{"formula": "Al4PN3", "sg": "Pm-3m", "xc": "HISS", "remark": "doubtful: the cell and its end members may not have kept one structure", "AlN–AlP mixing energy (Fm-3m endmembers as reference) [meV atom⁻¹]": 629.5}
{"formula": "Al2PN", "sg": "P4/mmm", "xc": "GGA-PBEsol", "remark": "doubtful: the cell and its end members may not have kept one structure", "AlN–AlP mixing energy (Fm-3m endmembers as reference) [meV atom⁻¹]": 608.4}